alpha-quartz SiO$_2$, tin-on-silicon substitution complexed with an oxygen vacancy defect, charge +2, atom: O with 1 Si at 1.63 Å and 1 Sn at 1.93 Å, 1.9 Å from the defect
functional: r2SCAN
Bader charge of O (ground state): -1.36 e
change in the Bader charge of O (from the perfect crystal): 0.26 e

OH-terminated amorphous InGaZnO$_4$ (6.9 OH nm⁻²), surface O atom (bonded to Zn and Ga, and to Al of the adsorbate; 0.5 Å below the adsorbate-free surface's top heavy atom) beside intact adsorbed AlCl3, coverage 0.86 per nm²
functional: r²SCAN on r²SCAN+rVV10 geometries
remark: one small patch, and a learned potential made the glass; the surface is metastable, as it has a lower form; a bond of the surface opens
Bader charge of O (ground state): -1.42 e
Bader charge of O (with the core hole, counting its charge): -0.84 e